Simulation summary

With PBE+D3(BJ), we obtain for Bi₃SbTe₆ [Cm] a shortest distance from Bi to its first shell of neighbours of 3.055 Å and a longest distance from Bi to its first shell of neighbours of 3.241 Å.
With DFT-PBEsol, we obtain for Bi₄IO₄P [C2/m] a shortest distance from Bi to its first shell of neighbours of 2.209 Å and a longest distance from Bi to its first shell of neighbours of 2.418 Å.